Simulation summary

With TASK, we obtain for W7Se6S8 [P-62c] a computed Eg^dir − Eg (TASK) of 0.23 eV.

Calculations on CaIn2Se4 [Cccm] with r²SCAN+rVV10 yield a computed electronic band gap of 2.00 eV.

Calculations on Be11Si7O22N2 [P1] with r²SCAN yield a lowest zone-centre optical mode frequency of 163 1/cm and a highest Γ-point phonon frequency without LO–TO splitting of 1157 1/cm.

Calculations on rhombohedral Hg₅Te₄Se [R3m] with r²SCAN+rVV10 yield a computed electronic band gap of 0.00 eV.

Calculations on cubic BeNiSi [F4̄3m] with linear response in r²SCAN yield an electron-phonon coupling constant λ of 1.06.

Calculations on ZnGa3ON3 [R3m] with HSE06 yield a computed electronic band gap of 2.47 eV.

Calculations on ScHfAu4 [P4/mmm] (spin-orbit: if heavy) with the bands' velocities (r²SCAN, with PBEsol's spin-orbit correction) yield a Drude plasma frequency from r2SCAN, SOC-corrected where applicable of 3.59 eV.

Calculations on cubic Al₄SbAs₃ [P4̄3m] with r²SCAN+rVV10 yield a largest principal value of the r2SCAN BTE lattice thermal conductivity tensor at 300 K of 52.69 W/(m·K).

Calculations on cubic CdBiBa₂O₆ [Fm3̄m] with r²SCAN+rVV10 yield an ωp,a of 2.85 eV, a ħω_p,b of 2.85 eV, a c-axis plasma frequency of 2.85 eV and a largest principal plasma frequency of 2.85 eV.

With r²SCAN+rVV10, we obtain for triclinic In₄Hg₂O₂SeS₄Cl₂ [P1] a ρ of 5.42 g cm⁻³, an energy relative to competing phases of 53 meV/atom and a cohesive energy of 3.33 eV atom⁻¹.

Calculations on orthorhombic CdTlSbS₃ [Pmn2₁] (temperature: 300) with Boltzmann equation in PET-MAD, on a structure that the potential relaxed and DFT didn't yield an orientationally averaged κph at T = 300 K from the BTE with MLIP force constants of 0.44 W/(m·K), a κph at 300 K along the most thermally conductive direction, from the BTE using a machine learning potential (MLP) of 0.55 W/(m·K), a LTC in the most thermally resistive direction at 300 K from the phonon Boltzmann equation with MLIP force constants of 0.32 W/(m·K), a ratio of largest to smallest principal lattice thermal conductivity at 300 K from the phonon Boltzmann equation with a machine-learnt potential of 1.69, an isotopically pure mean κL at 300 K (MLIP, BTE) of 0.44 W/(m·K) and an average fractional linewidth Γ/ω at T = 300 K from the phonon BTE with an ML potential of 5.22 %.

With r²SCAN, we obtain for monoclinic IrFeSb₅Te [C2/m] a magnetization M of 0.00 Bohr magnetons per atom.